{"formula": "diamond cubic Si", "sg": "Fd3̄m", "case": "substitutional selenium adjacent to a chlorine interstitial defect, most stable geometry for each charge state", "xc": "HSE06", "remark": "it may have changed its form; a charge isn't stable at this strain", "strain-induced change in formation energy of the defect in charge state 0, most favourable orientation, (001) biaxial strain of -2% [meV]": 210}